compound  symmetry  case  method  remark  result
W  Pm-3n  interstitial cobalt (Co_i) diffusion  r²SCAN  not checked against measurements  highest saddle-point energy along the Co diffusion path relative to bulk Co 5.54 eV
Ti  P63/mmc  Ag migration by the interstitial mechanism  r²SCAN  not checked against measurements  highest saddle-point energy along the Ag diffusion path relative to bulk Ag 3.40 eV; ΔE (true interstitial − most stable form, on a host atom's site) 0.43 eV
TiB2  P6/mmm  interstitial silver (Ag_i) diffusion  optB86b-vdW on r2SCAN geometries  not checked against measurements; may not be converged with the cell's size  highest saddle-point energy along the Ag diffusion path relative to bulk Ag 13.54 eV
Ta  Im-3m  interstitial silicon (Si_i) diffusion  PBEsol on r2SCAN geometries  not checked against measurements  highest saddle-point energy along the Si diffusion path relative to bulk Si 2.95 eV